* InAl₃P₂Sb₂ [P3m1, #156], (112̄0) slab, 6.3 Å thin film: hybrid DFT (HSE06) computed band gap 1.26 eV